DFT results

With PBEsol, we obtain for Ga6P2AsSb3 (P3m1) (-1% biaxial strain in the (0001) plane) a calculated electronic band gap of 0.00 eV. Calculations on Sr2MgAl3 (Cm) with HSE06 yield a calculated electronic band gap of 0.00 eV. With HSE06, we obtain for monoclinic Al6AsIn2N4Sb3 (Cm) a calculated electronic band gap of 0.00 eV. With SCAN, we obtain for triclinic hafnium zirconium tin sulfide (Hf2ZrSnS8) (P1) (pressure: 1 GPa) a calculated electronic band gap of 0.82 eV.